DFT results

## reaction Ru(dmbd)(CO)3* → Ru(dmbd)(CO)2* + CO* on Ru(0001) precovered with 3.8 NH per nm², 1.59 nm² cell, dmbd: 2,3-dimethylbutadiene
harmonic transition-state theory on optB88-vdW//rev-vdW-DF2 results
remark: the same calculation in rev-vdW-DF2 missed its lab check on clean surfaces' barriers; may be too fast, as any rise to the separated fragments isn't counted
log10 of the forward rate constant in s⁻¹ (200 °C): 10.8
log10 of the forward rate constant in s⁻¹ (300 °C): 11.2
log10 of the forward rate constant in s⁻¹ (400 °C): 11.5
log10 of the reaction probability per collision from the gas (300 °C, if the layer doesn't block it): 0.0

## the reaction Ti(CH3CH(CH3)OH)(CH3CH(CH3)O)(NH2)* → Ti(CH3CH(CH3)O)(NH2)* + CH3CH(CH3)OH* on N/Ti-terminated TiN(100)
harmonic transition-state theory on RPBE//rev-vdW-DF2 results
log10 of the forward rate constant in s⁻¹ (200 °C): 8.7
log10 of the forward rate constant in s⁻¹ (300 °C): 9.5
log10 of the forward rate constant in s⁻¹ (400 °C): 10.0
log10 of the backward rate constant in s⁻¹ (300 °C, per site at unit coverages): 9.6

## Al(CH₃)₃* dissociation into Al(CH₃)₂* and CH₃* on Br-precovered Mo(110) (5.3 Br/nm²), supercell area of 1.12 nm²
harmonic transition-state theory on rev-vdW-DF2 results
remark: this method missed its lab check on clean surfaces' barriers; the layer rearranges into a higher form than its reference, and a lower one may exist; an adsorbed state may be short-lived; may be too fast, as any rise to the separated fragments isn't counted
log10 of the forward rate constant in s⁻¹ (200 °C): 10.9
log10 of the forward rate constant in s⁻¹ (300 °C): 11.2
log10 of the forward rate constant in s⁻¹ (400 °C): 11.4

## elementary step CH₃NH* + * → CH₃* + NH* on Si-terminated NiSi₂(111)
harmonic transition-state theory on RPBE//rev-vdW-DF2 results
log10 of the forward rate constant in s⁻¹ (200 °C): -15.1
log10 of the forward rate constant in s⁻¹ (300 °C): -10.3
log10 of the forward rate constant in s⁻¹ (400 °C): -6.8
log10 of the backward rate constant in s⁻¹ (300 °C, per site at unit coverages): -8.5

## NH₃* + O* -> NH₂* + OH* on Ir (211)
harmonic transition-state theory on RPBE//rev-vdW-DF2 results
remark: the barrier may be too low, as DFT didn't follow the whole path
log10 of the forward rate constant in s⁻¹ (200 °C, per site at unit coverages): 5.7
log10 of the forward rate constant in s⁻¹ (300 °C, per site at unit coverages): 6.9
log10 of the forward rate constant in s⁻¹ (400 °C, per site at unit coverages): 7.7
log10 of the backward rate constant in s⁻¹ (300 °C, per site at unit coverages): 5.1

## reaction Ru(acac)2(CO)2* → Ru(acac)2(CO)* + CO* on Ru/Si-terminated CsCl-type RuSi(110), acac: acetylacetonate
harmonic transition-state theory on optB88-vdW//rev-vdW-DF2 results
remark: the same calculation in rev-vdW-DF2 missed its lab check on barriers
log10 of the forward rate constant in s⁻¹ (200 °C): 9.5
log10 of the forward rate constant in s⁻¹ (300 °C): 10.0
log10 of the forward rate constant in s⁻¹ (400 °C): 10.4
log10 of the backward rate constant in s⁻¹ (300 °C, per site at unit coverages): -2.5
log10 of the reaction probability per collision from the gas (300 °C): -1.7

## surface reaction Si₂H₆* + Br* → SiH₃SiH₂* + HBr* on the Si-terminated TaSi₂(10-12) surface
harmonic transition-state theory on rev-vdW-DF2 results
remark: this method missed its lab check on barriers; an adsorbate has partly split
log10 of the forward rate constant in s⁻¹ (200 °C, per site at unit coverages): -0.2
log10 of the forward rate constant in s⁻¹ (300 °C, per site at unit coverages): 2.3
log10 of the forward rate constant in s⁻¹ (400 °C, per site at unit coverages): 4.0

## CH₃OH(a) → CH₂OH(a) + H(a) on the Rh(111) surface with a preadsorbed chlorine density of 7.0 atoms/nm², supercell area of 1.01 nm²
harmonic transition-state theory on RPBE//rev-vdW-DF2 results
remark: the reactant is unbound in this method, so this means little
log10 of the forward rate constant in s⁻¹ (200 °C): 1.6
log10 of the forward rate constant in s⁻¹ (300 °C): 3.6
log10 of the forward rate constant in s⁻¹ (400 °C): 4.9